According to SevenNet-l3i5 (machine-learned potential), CdIn₂GeO₆ (R3) has a softest optical mode frequency at q = 0 (negative if unstable) of 89.69 cm⁻¹. At the MACE-MPA-0 (machine-learned potential) level, IrRu3O8 (Cmmm) shows a softest optical mode frequency at q = 0 (negative if unstable) of 142.7 cm⁻¹. At the GGA-PBE level, Re (P63/mmc) (+2% uniaxial strain along [0001]) shows a softest optical mode frequency at q = 0 (negative if unstable) of 83.20 cm⁻¹. At the GGA-PBEsol level, Si₂GeSn (P4̄m2) (-1% strain applied along the [001] axis) shows a softest optical mode frequency at q = 0 (negative if unstable) of 69.82 cm⁻¹. At the GGA-PBEsol level, CaF2-type CoSi₂ (biaxially strained by -4.5% in the (001) plane) shows a softest optical mode frequency at q = 0 (negative if unstable) of 307.6 cm⁻¹. At the PET-OMat-S (machine-learned potential) level, FeSi (P2₁3) (constrained to the RuSi lattice) shows a softest optical mode frequency at q = 0 (negative if unstable) of 157.7 cm⁻¹. At the Stillinger-Weber (force field) level, CdZnSSe (Pmm2) shows a softest optical mode frequency at q = 0 (negative if unstable) of 126.2 cm⁻¹. At the GGA-PBEsol level, InN (+1.5% biaxial strain parallel to (0001), zero out-of-plane strain) shows a softest optical mode frequency at q = 0 (negative if unstable) of 86.34 cm⁻¹. At the GGA-PBEsol level, hexagonal close-packed Mg (+3% biaxial strain parallel to (101̄0), zero out-of-plane strain) shows a softest optical mode frequency at q = 0 (negative if unstable) of 115.8 cm⁻¹. According to Stillinger-Weber (force field), HgZnSeTe (R3m) (biaxially strained by +1.2% in the (0001) plane) has a softest optical mode frequency at q = 0 (negative if unstable) of 56.40 cm⁻¹. According to PET-OMAD-S (machine-learned potential), LaAgW₂O₈ (C2/m) has a softest optical mode frequency at q = 0 (negative if unstable) of 21.85 cm⁻¹. According to r²SCAN, δ1-MoN has a softest optical mode frequency at q = 0 (negative if unstable) of 497.5 cm⁻¹.